We ran r2SCAN+rVV10//rev-vdW-DF2 on RhCl(CO)2 adsorbed on Rh(211) precovered with 7.5 O per nm² (1.07 nm² cell) (remark: the same calculation in rev-vdW-DF2 missed its lab check on clean surfaces; the layer rearranges into a higher form than its reference, and a lower one may exist; an adsorbed state may be short-lived; it may split as it lands; the slab's lower magnetic state isn't used) and found that its coverage-induced change in adsorption energy from the clean surface (positive if weaker) is 1.63 eV.